Simulation summary

At the r2SCAN level, Si1 Ti1 W1 [Fmmm] shows a density ρ of 9.75 g/cm³, a cohesive energy of 6.28 eV per atom and a DOS(EF) of 0.615 per eV per atom.
According to r2SCAN, Bi8 Br18 Ca21 [Fm-3m] has a density ρ of 3.97 g/cm³, an energy relative to competing phases of 17 meV/atom and a cohesive energy of 3.61 eV per atom.
According to r2SCAN, Al1 Ni5 P1 [P4/mmm] has a density ρ of 7.45 g/cm³, an energy relative to competing phases of -41 meV/atom, a cohesive energy of 4.86 eV per atom and a DOS(EF) of 0.15 per eV per atom.
At the r²SCAN+rVV10 level, Se5 W1 [P1] shows a density ρ of 6.66 g/cm³, an energy relative to competing phases of 38 meV/atom and a cohesive energy of 3.92 eV per atom.
According to r²SCAN+U+rVV10, LaFeSnO5 [P21] has a density ρ of 6.24 g/cm³ and an energy relative to competing phases of 46 meV/atom.
At the r²SCAN+rVV10 level, N4 P2 S1 Si1 [P-3] shows a density ρ of 2.78 g/cm³, an energy relative to competing phases of 72 meV/atom and a cohesive energy of 4.88 eV per atom.
At the r2SCAN level, O5 Pd1 Sb1 Y1 [Pbam] (non-spin-polarized) shows a density ρ of 6.53 g/cm³ and a cohesive energy of 5.08 eV per atom.
According to r2SCAN, C2 Ni2 Y1 [Pmc2₁] has a density ρ of 6.12 g/cm³, an energy relative to competing phases of 268 meV/atom, a cohesive energy of 5.82 eV per atom and a DOS(EF) of 0.38 per eV per atom.
According to r²SCAN+U, O5 Ru2 V1 [Pmn2₁] has a density ρ of 6.61 g/cm³, an energy relative to competing phases of 52 meV/atom and a DOS(EF) of 0.31 per eV per atom.
According to r2SCAN, As4 Ba1 Ge2 Rh2 [Pc] has a density ρ of 6.55 g/cm³, an energy relative to competing phases of 168 meV/atom, a cohesive energy of 4.06 eV per atom and a DOS(EF) of 0.03 per eV per atom.
According to r2SCAN, Cu2HfO3 [C2] has a density ρ of 8.16 g/cm³, an energy relative to competing phases of 88 meV/atom and a cohesive energy of 5.85 eV per atom.
At the r²SCAN+U level, F9 In1 Mn3 [Cm] shows a density ρ of 3.39 g/cm³.